SOGGA predicts that neutral Vac_{In} (site 2 of 7) in In7GaAs6Sb2 (Pm) (pure-element reservoirs, 32-atom supercell) (remark: doubtful: it includes the strain energy of another functional's geometry) has an E_f of 2.45 eV.